compound  symmetry  system  theory  ΔE$_{ads}$ of undissociated NH$_3$ at the r²SCAN level [eV]
La$_5$NSe$_4$ (001)  I4/m  -  DFT (r2SCAN)  -0.74
CaSn3  R-3m  (0001) surface  DFT (r2SCAN)  -0.49
Fe$_4$AlSi$_3$ (11$\bar{2}$3)  R3  -  DFT (r2SCAN)  -1.08
LiGa$_4$Al$_{12}$As$_{16}$ (110)  I$\bar{4}$3m  -  DFT (r2SCAN)  -1.63
Ba2CuO3  Immm  (100) surface  DFT (r2SCAN)  -0.52
MgAlVO4  Imma  (110) surface  DFT (r2SCAN)  -1.16
Ca$_2$CrN$_3$ (010)  C2/c  -  DFT (r2SCAN)  -0.82
Mn6Si5  Ibam  (100) surface  DFT (r2SCAN)  -1.24